Calculated properties

Calculations on orthorhombic Cs2GeTe4 (Pnma, orthorhombic) with HSE06+D3 yield a calculated band-gap energy of 0.96 eV.
With DFT-r2SCAN, we obtain for a (2-1-13)-oriented CdGeO3 ilmenite surface (R-3, rhombohedral) a specific surface energy of 0.97 J/m^2.
Calculations on a (111)-oriented A15 Nb3Si surface (Pm-3n, cubic) with DFT-r2SCAN yield a specific surface energy of 2.16 J/m^2.
With DFT-r2SCAN, we obtain for cubic Ti-Ru compound Ti3Ru (Fm-3m, cubic) a shear modulus G of 55 GPa and a modulus of elasticity of 147 GPa.
With r2SCAN+rVV10, we obtain for rhombohedral YInSe3 (yttrium indium selenide) (R3m, rhombohedral) a minimum optical vibrational frequency of 30 cm⁻¹ and a highest optical phonon frequency for q → 0 including the nonanalytic term of 266 cm⁻¹.
Calculations on monoclinic Cd3AsI2Cl (Pm, monoclinic) with DFT-HSE06 yield a calculated band-gap energy of 1.72 eV.
Calculations on orthorhombic Sr2GeSe4 (Ama2, orthorhombic) with Boltzmann equation in r2SCAN yield a relative coherence contribution to the lattice thermal conductivity at room temperature (r2SCAN) of 36.82 %, a ratio of maximum to minimum directional lattice thermal conductivity at room temperature from the Boltzmann transport equation with the r2SCAN functional of 1.15, a r2SCAN BTE phonon thermal conductivity κph in the direction of poorest heat conduction at room temperature of 0.45 W/(m K), a mean relative phonon linewidth at room temperature (r2SCAN) of 5.4 % and an isotropic average of the lattice thermal conductivity tensor at room temperature (Boltzmann transport, r2SCAN meta-GGA) of 0.48 W/(m K).
With DFT-r2SCAN, we obtain for orthorhombic Li3Sr3Ni4N4 (lithium strontium nickel nitride) (Immm, orthorhombic) (remark: the magnetic order is undecided) a maximum atomic magnetic moment μ_max of 0.12 μ_B, a saturation magnetization of 0.03 T, an absolute spin polarisation at the Fermi level of 17 % and a lowest energy among non-FM spin configurations, referenced to FM of -6 meV per magnetic atom.
With HSE06 with spin-orbit coupling where it matters, at 300 K, we obtain for rhombohedral ZrSnO3 (zirconium tin oxide) (R-3, rhombohedral) a hole density-of-states effective mass (HSE06) of 0.57 mₑ.
With G0W0 from r2SCAN, we obtain for rhombohedral Sr-Pt compound Sr3Pt2 (R-3, rhombohedral) a G0W0 quasiparticle lifetime of electrons 2 eV above the Fermi level of 3.9 fs, an electron λ_inel (2 eV, G₀W₀) of 0.7 nm, an electron λ_inel (5 eV, G₀W₀) of 0.4 nm, a G0W0 quasiparticle lifetime of holes 2 eV below the Fermi level of 11.4 fs and an inelastic mean free path (IMFP) of 2 eV holes from G₀W₀ of 0.7 nm.
With r2SCAN+D4, we obtain for NO3Br (P212121) a highest zone-centre vibrational wavenumber excluding the longitudinal-optical (LO) shift of 1607 cm⁻¹ and a fraction of the total integrated Raman intensity in the strongest peak of 32 %.
With DFT-r2SCAN, we obtain for In4GeS4 (Pa-3) a highest principal lattice thermal conductivity (LTC) at room temperature from an r2SCAN phonon BTE calculation of 4.22 W/(m K).